formula	space group	system	theory	remark	result
HfTa2Nb3N6	Pm	-	DFT-PBEsol	-	DOS within ~0.4 eV of EF 0.271 states/eV per atom
HfPtS4	P2/m	2D sheet, 1-layer-thick film	PBE+D3(BJ)	-	cleavage energy 0.45 J m⁻²
SnPtS2Se2	Pm	sheet, 1 layer	HSE06@PBE	doubtful	conduction band minimum below the vacuum level 4.34 eV
hexagonal trisodium antimonide	P6_3/mmc	Mg substitutional on Na (MgNa) (11-fold site), 1-in-18 replacement	DFT-PBE	doubtful: the moment doesn't fit the electron count, so bands are partly filled on this k-mesh	net spin magnetic moment per cell 0.888 μB; maximum site-projected spin moment 0.026 μB